DFT results

a-InGaZnO4, O atom (bonded to 2 In, 1 Ga and 1 Zn; 2.46 Å from the defect) at an O vacancy holding one H (charge -1; as H on metal; the missing O was bonded to 3 In and 1 Ga; nearest metals Ga at 2.0 Å, Ga at 2.2 Å, In at 2.3 Å, In at 2.3 Å and In at 2.9 Å) by LAK on r2SCAN geometries (remark: such values missed their lab check; a learned potential made the glass; metals trap two of the electrons, and in HSE06 such forms are almost never as stable as charge +1; includes a lasting rearrangement of the glass) → ¹⁷O quadrupolar coupling constant C_Q -2.50 MHz